Within LDA, MoCoNi₂Si₅ (I4̄m2) (remark: doubtful: it includes the strain energy of another functional's geometry) is found to have an energy of formation of -0.32 eV/atom.
V₃Cr₅ (P4/mmm) was studied in r2SCAN+rVV10, where its energy of formation equals 0.06 eV/atom.
Within r2SCAN+D3(BJ), NaLi₂Sc₆Nb₃N₁₂ (Fmm2) is found to have an energy of formation of -1.69 eV/atom.
Co5Pt2Ni (R3m) was studied in r2SCAN, where its energy of formation equals 0.03 eV/atom.